Computed values

Formula; Space group; System; Method; Remark; Result; lab value
BaBiO(BO3); Pnma; -; DFT (r2SCAN); -; "mean on site force constant (Ba) 95 N/m; mean on site force constant (Bi) 277 N/m; mean on site force constant (B) 618 N/m; mean on site force constant (O) 258 N/m"; -
10H-zinc(II) sulfide; P63mc, hexagonal; -; hybrid DFT (HSE06); -; "electronic permittivity 5.13; refractive index 2.27; birefringence 0.005; reflectance below the gap 0.150; electronic polarisability 5.42 Å³ per formula unit"; "ZnS (phase not stated): electronic permittivity = 5.2, refractive index = 2.36 (at 600 nm); ZnS (wurtzite, P63mc): size of the birefringence = 0.02"
HgCd3S4; Pmn21; -; r²SCAN+rVV10 and r²SCAN; -; "elastic constant (C11) 83.8 GPa; elastic constant (C12) 55.3 GPa; elastic constant (C13) 48.1 GPa; elastic constant (C22) 83.7 GPa; elastic constant (C23) 48.1 GPa; elastic constant (C33) 94.4 GPa"; -
TiSnO4; Cm, monoclinic; -; DFT (r2SCAN); signs depend on the cell's orientation; "ions' part of the Pockels coefficient (r33) 8.00 pm/V; ions' part of the Pockels coefficient (r42) 4.62 pm/V; ions' part of the Pockels coefficient (r11) -2.96 pm/V; ions' part of the Pockels coefficient (r62) -3.05 pm/V; ions' part of the Pockels coefficient (r13) 2.89 pm/V; ions' part of the Pockels coefficient (r51) 2.72 pm/V"; -
ZrNiGe; Pnma, orthorhombic; -; DFT (r2SCAN); -; "mean on site force constant (Zr) 180 N/m; mean on site force constant (Ni) 114 N/m; mean on site force constant (Ge) 192 N/m"; -
GaAl2As3; Cc, monoclinic; -; DFT (r2SCAN); without LO-TO splitting; highest zone-center phonon 364 cm-1; -
NdRuAsO; P4/nmm, tetragonal; free holes; hybrid DFT (HSE06); -; "Seebeck coefficient at 900 K (doping 1e+18 per cm³) 5 μV/K; Seebeck coefficient at 900 K (doping 1e+19 per cm³) 5 μV/K; Seebeck coefficient at 900 K (doping 1e+20 per cm³) 5 μV/K; Seebeck coefficient at 900 K (doping 1e+21 per cm³) 5 μV/K"; -
Na6PbO5; I4mm, tetragonal; -; DFT (r2SCAN); signs depend on the cell's orientation; "ions' part of the Pockels coefficient (r33) -2.11 pm/V; ions' part of the Pockels coefficient (r13) 0.30 pm/V; ions' part of the Pockels coefficient (r51) 0.41 pm/V"; -
Ba3CoSb2O9; P-3m1, trigonal; 600 K; r²SCAN+U; -; "lattice thermal conductivity within one 100 nm grain (a) 2.2 W/(m K); lattice thermal conductivity within one 100 nm grain (b) 2.2 W/(m K); lattice thermal conductivity within one 100 nm grain (c) 1.9 W/(m K)"; -
PbGe(PO4)2; C2/c, monoclinic; electron transport; r²SCAN+SOC; -; "Seebeck coefficient at 900 K (doping 1e+18 per cm³) -662 μV/K; Seebeck coefficient at 900 K (doping 1e+19 per cm³) -464 μV/K; Seebeck coefficient at 900 K (doping 1e+20 per cm³) -271 μV/K; Seebeck coefficient at 900 K (doping 1e+21 per cm³) -106 μV/K"; -
BaCdAsF; P4/nmm, tetragonal; -; DFT (r2SCAN); -; "vibrational free energy (50 K) 24 meV/atom; vibrational free energy (100 K) 19 meV/atom; vibrational free energy (200 K) -5 meV/atom; vibrational free energy (298 K) -41 meV/atom; vibrational free energy (600 K) -193 meV/atom; vibrational free energy (1000 K) -455 meV/atom"; -
AgCuZnSnTe4; I-4, tetragonal; -; r²SCAN+SOC; The undoped crystal's own electrons and holes change the coefficient by 10 μV/K or more up to 10²⁰ per cm³ at 300 K, up to 10²⁰ at 600 K and up to 10²⁰ at 900 K, and the second set's often at heavier doping and lower temperature too. Those values, of which some even have their sign reversed, hang on the overlap, and on giving electrons and holes the same relaxation time. r2SCAN can close a real gap. HSE06 gives these bands a gap of 0.24 eV; "undoped carriers of each sign (300 K) 3.2e+19 per cm³; undoped carriers of each sign (600 K) 5.2e+19 per cm³; undoped carriers of each sign (900 K) 8.5e+19 per cm³"; -